First-principles data

Calculations on the (011) surface of BiTa3Nb8O28F4 (Cmmm) with r2SCAN yield a surface formation energy of 1.42 J/m^2. Calculations on the Zr2NiAl3(12-32) surface (#166) with r2SCAN yield a surface formation energy of 2.04 J/m^2. Calculations on the (10-1) surface of FeIn8(PF6)7F6 (P1) with r2SCAN yield a surface formation energy of 0.09 J/m^2. With r2SCAN, we obtain for the (105) surface of Hf3BN2 (Immm) a surface formation energy of 1.95 J/m^2. With r2SCAN, we obtain for the (121) surface of CdZn15Si8O32 (P1) a surface formation energy of 0.81 J/m^2. Calculations on the (103) surface of Cd2SnSiAs4 (I-4) with r²SCAN+rVV10 yield a surface formation energy of 0.81 J/m^2. Calculations on the hexagonal perovskite Ba5Nb4O15(01-13) surface with r²SCAN+rVV10 yield a surface formation energy of 1.07 J/m^2. Calculations on the (100) surface of HeLu2Hf2O7 (Fd-3m) with r2SCAN yield a surface formation energy of 1.90 J/m^2. With r²SCAN+rVV10, we obtain for the (110) surface of brownmillerite Sr2In2O5 (Ima2) a surface formation energy of 1.43 J/m^2. Calculations on the PbSb2Te4(0001) surface (#166) with r²SCAN+rVV10 yield a surface formation energy of 0.16 J/m^2. Calculations on the Li4Mo3O8(201) surface (#5) with r²SCAN+U+rVV10 yield a surface formation energy of 0.98 J/m^2. With PBEsol, we obtain for the alpha-thorium disilicide(112) surface a surface formation energy of 1.08 J/m^2. Calculations on the (101) surface of La4YTe7 (Cm) with r²SCAN+rVV10 yield a surface formation energy of 0.56 J/m^2. With r²SCAN+rVV10, we obtain for the Mo8ClF47(101) surface (#107) a surface formation energy of 0.00 J/m^2. Calculations on the (01-18) surface of rhombohedral LaFeO3 (R-3c) with r²SCAN+U yield a surface formation energy of 1.33 J/m^2. Calculations on the Ag8Ga7AlO16(11-20) surface (#166) with r2SCAN yield a surface formation energy of 1.09 J/m^2. Calculations on the Ta4SiTe4(010) surface (#55) with r²SCAN+rVV10 yield a surface formation energy of 0.15 J/m^2. With r²SCAN+rVV10, we obtain for the (001) surface of Mg3CdS4 (P-4m2) a surface formation energy of 0.82 J/m^2. Calculations on the (100) surface of MnRh2O4 (Fd-3m) with r²SCAN+U yield a surface formation energy of 1.60 J/m^2. With r2SCAN, we obtain for the chalcopyrite cadmium tin phosphide(001) surface (remark: may be polar) a surface formation energy of 0.80 J/m^2. With r2SCAN, we obtain for the Mo2CoB2(112) surface (#71) (no spin) a surface formation energy of 3.18 J/m^2. With r2SCAN, we obtain for the (111) surface of Y3Mg2Ru (Cmmm) a surface formation energy of 1.04 J/m^2. Calculations on the Ba24CrSn7O40(110) surface (#82) with r2SCAN yield a surface formation energy of 0.66 J/m^2. Calculations on the spinel zinc orthostannate(210) surface (#227) with r2SCAN yield a surface formation energy of 1.30 J/m^2.